Computed values

RS-DDH run on ordered W0.75Mo0.25SeTe in No. 187 finished: theoretical largest gap near EF = 0.903 eV, theoretical energy of the lowest unoccupied state relative to the highest occupied state = 0.903 eV
HSE06 run on In2B3N5 in No. 8, neutral missing N atom (VN) (site 4 of 5), supercell of 30 atoms finished: theoretical largest gap near EF = 0.597 eV, theoretical energy of the lowest unoccupied state relative to the highest occupied state = 0.000 eV
r²SCAN50 run on ordered In0.5Ga0.5Sb in No. 31 finished: theoretical largest gap near EF = 2.784 eV, theoretical energy of the lowest unoccupied state relative to the highest occupied state = 2.784 eV; vs measured: In0.5Ga0.5Sb (alloy, F-43m): band gap 0.34 eV
HSE06 run on SnGe4Si7 in P3m1 finished: theoretical largest gap near EF = 0.356 eV, theoretical energy of the lowest unoccupied state relative to the highest occupied state = 0.356 eV
HSE06 run on ordered Ba0.25Sr0.5Ca0.25Te in No. 10, Sb substitutional on Te (SbTe) (next to 1 Ba, 2 Ca and 3 Sr), on 1 of 16 sublattice sites finished: theoretical largest gap near EF = 1.216 eV, theoretical energy of the lowest unoccupied state relative to the highest occupied state = 0.692 eV, total magnetization of the cell = 1 μB, largest on-site spin moment = 0.541 μB
DD-r²SCANH run on Ag2PbSnCl6 in No. 146, I substitutional on Cl (ICl) (site 1 of 2), on 1 of 24 sublattice sites finished: theoretical largest gap near EF = 4.479 eV, theoretical energy of the lowest unoccupied state relative to the highest occupied state = 4.479 eV
HSE06 run on InAl2BN4 in P-42m finished: theoretical largest gap near EF = 3.322 eV, theoretical energy of the lowest unoccupied state relative to the highest occupied state = 3.322 eV
HSE06 run on Ca2BiSbO6 in R3 finished: theoretical largest gap near EF = 3.635 eV, theoretical energy of the lowest unoccupied state relative to the highest occupied state = 3.635 eV
HSE06 run on lakargiite (calcium zirconate), P substitutional on O (PO) (4-fold site), on 1 of 24 sublattice sites finished: theoretical largest gap near EF = 1.914 eV, theoretical energy of the lowest unoccupied state relative to the highest occupied state = 1.856 eV, total magnetization of the cell = 1 μB, largest on-site spin moment = 0.339 μB
HSE06 run on Ga2S2Te in No. 109, Cu substitutional on Ga (CuGa), on 1 of 16 sublattice sites finished: theoretical largest gap near EF = 2.310 eV, theoretical energy of the lowest unoccupied state relative to the highest occupied state = 0.510 eV, total magnetization of the cell = 2 μB, largest on-site spin moment = 0.450 μB
HSE06 run on Ag2CdGeS4 in Pmn21, Ga substituting for Ag, 1 in 8 finished: theoretical largest gap near EF = 1.530 eV, theoretical energy of the lowest unoccupied state relative to the highest occupied state = 1.530 eV; vs measured: undoped Ag2CdGeS4 (orthorhombic, Pna2_1, Pna21): band gap 2.32 eV
HSE06 run on ordered Mg0.2Cd0.8S0.6Se0.4 in No. 1, neutral missing Cd atom (VCd) (site 3 of 4), supercell of 30 atoms finished: theoretical largest gap near EF = 1.371 eV, theoretical energy of the lowest unoccupied state relative to the highest occupied state = 0.173 eV, total magnetization of the cell = 2 μB, largest on-site spin moment = 0.498 μB